[r²SCAN] IrSi (space group Pnma), interstitial Br, another low site, Br takes a site of Si and pushes that atom out, Br next to 6 Ir and 2 Si, host Si displaced off the lattice sites, 0.14 Å from the nearest ideal Si site: vibrational energy ħω of Br in the fixed host (lowest of three modes) = 19 meV, vibrational energy ħω of Br in the fixed host (middle of three modes) = 20 meV, vibrational energy ħω of Br in the fixed host (highest of three modes) = 23 meV